Computed values

compound & case & theory & remark & reaction threshold energy from thermochemistry at 0 K [eV] \\
\hline
gas-phase ion-pair formation e⁻ + GeCl3(hfac) → GeCl3⁺ + hfac⁻ + e⁻ & hfac: hexafluoroacetylacetonato & ωB97M-V//ωB97X-D3(BJ) & not checked against measurements & 7.45 \\